DFT results

ordered Zr$_{0.5}$Ti$_{0.5}$Se$_{2}$ [P2/m, no. 10], -2.4% biaxial strain in the (100) plane by PBE+D3(BJ) (remark: doubtful) -> density of states within about 0.2 eV of the Fermi level 0.250 states/eV per atom
cubic GeTe by PET-OMAD-S (machine-learned potential) -> elastic Debye temperature 247.2 K; vs measured: GeTe (R3m): Debye temperature = 166 K (calorimetric, from liquid-helium-range heat capacity)
ordered Sc$_{0.5}$In$_{0.5}$N [R$\bar{3}$m, no. 166], +0.8% uniaxial strain along [0001] by PBEsol -> lattice constant a 3.247 Å, lattice constant c 15.69 Å, density 6.530 g/cm³, mean distance to the nearest neighbour 2.267 Å, shortest distance from Sc to its first shell of neighbours 2.248 Å, longest distance from Sc to its first shell of neighbours 2.248 Å
SrGeMoO$_{6}$ [P312, no. 149], -1.5% biaxial strain in the (11-20) plane by PBE -> energy relative to the unstrained cell 2.703 meV/atom, mean in-plane stress, positive in tension -1.981 GPa
ordered Mg$_{0.5}$Zn$_{0.5}$F$_{2}$ [P$\bar{4}$2$_{1}$m, no. 113], +2% biaxial strain in the (001) plane by r2SCAN -> calculated smallest direct gap 5.606 eV
AuO$_{2}$ [I4$_{1}$/amd, no. 141] by WC (remark: doubtful: it includes the strain energy of another functional's geometry) -> energy of formation 0.35 eV/atom
BeMg$_{3}$Hg$_{3}$Te$_{7}$ [R3m, no. 160] by SevenNet-0 (machine-learned potential) -> bulk modulus 35 GPa
RbTlBi$_{2}$O$_{4}$ [C2, no. 5], +1% uniaxial strain along [100] by PBE+D3(BJ) (remark: doubtful: the k-points may have missed a band edge, or a crossing of bands) -> mean electron mass 0.61 m_e
HfSi$_{2}$Ge$_{3}$ [I$\bar{4}$m2, no. 119] by PBE (remark: doubtful: it includes the strain energy of another functional's geometry) -> energy of formation 0.29 eV/atom
InAl$_{5}$Sb$_{2}$As$_{4}$ [Pmm2, no. 25] by LDA -> calculated smallest direct gap 0.536 eV
ordered CoSi$_{0.25}$Ge$_{0.75}$ [R3, no. 146], +3% biaxial strain in the (0001) plane, other dimensions held by PBE -> energy relative to the unstrained cell 24.19 meV/atom, mean in-plane stress, positive in tension 9.779 GPa
SnMoS$_{4}$ [P$\bar{6}$m2, no. 187] by PET-OMat-S+D3(BJ) (machine-learned potential) (remark: doubtful: the cell is unstable against strain in DFT) -> shear modulus (Hill average) 22.94 GPa, Young's modulus (Hill average) 59.86 GPa, elastic constant C11 176.0 GPa, elastic constant C12 52.76 GPa, elastic constant C13 12.33 GPa, elastic constant C33 50.87 GPa
Ti$_{3}$HfCN$_{3}$ [R3m, no. 160], +4.5% biaxial strain in the (0001) plane by AM05 -> density of states within about 0.2 eV of the Fermi level 0.390 states/eV per atom
In$_{2}$GaP$_{2}$As [I$\bar{4}$m2, no. 119] by GFN1-xTB (tight binding) -> volume 25.2 Å³/atom
BP [P63/mmc] by r²SCAN+rVV10 -> energy relative to the wurtzite structure 405.5 meV/atom
HfOTe [P$\bar{6}$m2, no. 187], on the lattice of PtOTe by LAK (remark: doubtful: a control may not isolate what it is meant to, or may not be quite as described) -> density of states within about 0.2 eV of the Fermi level 0.026 states/eV per atom